SevenNet-0+D3(BJ) (machine-learned potential) run on 1T-hafnium diselenide in P-3m1, +1.5% equibiaxial strain in (0001), other strain components zero finished: lowest zone-center optical phonon frequency (negative if imaginary) = 96.01 cm^-1
MACE-MPA-0 (machine-learned potential) run on Ga2BAs3 in P3m1, +2% equibiaxial strain in (0001), other strain components zero finished: lowest zone-center optical phonon frequency (negative if imaginary) = 58.86 cm^-1